DFT results

| Crystal | Symmetry | Case | Functional | Remark | Transverse orbital magnetoresistance Δρ/ρ (averaged over three axes, with field times mean free path at 100 T nm) [%] | Transverse orbital magnetoresistance Δρ/ρ (averaged over three axes, with field times mean free path at 1000 T nm) [%] | Longitudinal orbital magnetoresistance Δρ/ρ (averaged over three axes, with field times mean free path at 100 T nm) [%] | Longitudinal orbital magnetoresistance Δρ/ρ (averaged over three axes, with field times mean free path at 1000 T nm) [%] |
|---|---|---|---|---|---|---|---|---|
| SrIn$_4$ | I4/mmm | r2SCAN structure | HSE06 + Boltzmann transport with a constant mean free path | not checked against measurements | 6.0 | 93 | 3.2 | 36 |
| V$_3$Ga$_2$N | P4$_1$32 | r2SCAN structure | LAK + Boltzmann transport with a constant mean free path | not checked against measurements; a lower, magnetic state may exist | 5.3 | 110 | 1.6 | 19 |
| T′-La2PdO4 | I4/mmm | r2SCAN structure | PBEsol + Boltzmann transport with a constant mean free path | not checked against measurements; it has a gap, or nearly one, in some functional, so may be no metal | 1.3 | 34 | 1.2 | 13 |
| B2 YIn | Pm-3m | r2SCAN structure | HSE06 + Boltzmann transport with a constant mean free path | not checked against measurements | 0.71 | 49 | 0.14 | 4.8 |
| TiAl3-type NbGa$_3$ | - | r2SCAN structure | r²SCAN+SOC + Boltzmann transport with a constant mean free path | not checked against measurements | 2.7 | 79 | 0.57 | 6.9 |
| C49-TiSi$_2$ | - | r2SCAN structure, axes a < c < b | HSE06 + Boltzmann transport with a constant mean free path | not checked against measurements | 2.5 | 61 | 1.6 | 31 |
| Lu$_5$Ge$_3$C | P6$_3$/mcm | r2SCAN structure | r²SCAN+SOC + Boltzmann transport with a constant mean free path | not checked against measurements | 3.0 | 66 | 1.3 | 21 |
| LaPdSn | Pnma | r2SCAN structure, axes b < a < c | r²SCAN+SOC + Boltzmann transport with a constant mean free path | not checked against measurements | 3.8 | 82 | 1.2 | 17 |